r2SCAN run on Nb2Co3Si (space group P63/mmc) finished: average volume per atom = 13 Å³ per atom
r2SCAN run on TaRhSn (space group F-43m) finished: average volume per atom = 19 Å³ per atom
r2SCAN run on Ni2V4O9 (space group Cc, No. 9) finished: average volume per atom = 10 Å³ per atom
r2SCAN+rVV10 run on ScPtGa (space group Pnma, No. 62) finished: average volume per atom = 17 Å³ per atom
r2SCAN run on lithium ruthenate (space group C2/m, No. 12) finished: average volume per atom = 9 Å³ per atom
r2SCAN+rVV10 run on MgZnSn2As4 (space group I-4) finished: average volume per atom = 26 Å³ per atom
r2SCAN run on Y4Pd3Al16 (space group P4/mmm) finished: average volume per atom = 18 Å³ per atom
r2SCAN run on LaAg4Si2 (space group Cmmm, No. 65) finished: average volume per atom = 19 Å³ per atom
r2SCAN run on CaZn4O5 (space group P3m1) finished: average volume per atom = 13 Å³ per atom
r2SCAN run on Mo2B3 (space group Cmcm, No. 63) finished: average volume per atom = 9 Å³ per atom
r2SCAN run on CaFe2Si2 (space group I4/mmm) finished: average volume per atom = 16 Å³ per atom
r2SCAN run on K3Ta2O7 (space group I4/mmm, No. 139) finished: average volume per atom = 14 Å³ per atom